First-principles data

cubic strontium magnesium oxide Sr<sub>3</sub>MgO<sub>4</sub> [Pm-3m, no. 221]
functional: GGA-PBEsol
atomic volume: 15 A^3/atom